Computed values

Al-terminated θ-CuAl$_{2}$(001)/N-terminated TaN(0001) (WC type) coincidence interface with P on the Cu site, one solute atom per 1.08 nm², matched at 3:15 surface cells, rotated by 15°, TaN strained by 0.1% and -3.7%
functional: r2SCAN meta-GGA
remark: not checked against measurements; an idealized interface, with no sites tried inside the TaN
ΔE$_{seg}$ for the lowest-energy segregation site, bulk CuAl$_{2}$ substitutional reference (negative = attractive): -1.00 eV

substitutional Mo on the Al sublattice at the Σ5 (310)/[001] STGB in θ-CuAl$_{2}$, one solute atom per 0.91 nm²
functional: DFT (PBEsol)
remark: not checked against measurements
ΔE$_{seg}$ for the lowest-energy segregation site, bulk CuAl$_{2}$ substitutional reference (negative = attractive): -0.53 eV